Computed values

Calculations on CsRbS4SnTh [#10] with hybrid DFT (HSE06) yield a cell volume per atom of 30.7 Å^3/atom.
With DFT (LDA), we obtain for C2GeN4 [#224] a cell volume per atom of 22.8 Å^3/atom.